DFT results

formula, space group, functional, "abs. cross section per particle volume (small sphere in water, 400–700 nm) [μm²/μm³]", "abs. cross section per particle volume (small sphere in water, 700–1350 nm) [μm²/μm³]"
La4Ru2Ag5, P2/m, r2SCAN, 18, 5.2
Nb2VRu, P4/mmm, r2SCAN, 9.7, 3.2
In₂PdRu, #123, r2SCAN, 19, 6.7
Ir₅Ru, #123, r2SCAN, 6.8, 1.9
IrNiO₄, #109, r2SCAN+U, 33, 10
Au₄InMg₂Sn, #166, r2SCAN, 7.8, 1.9
Ni₃Si₂Y₂, #12, r2SCAN, 19, 6.3
O₄RhTa, #65, r2SCAN, 5.1, 1.1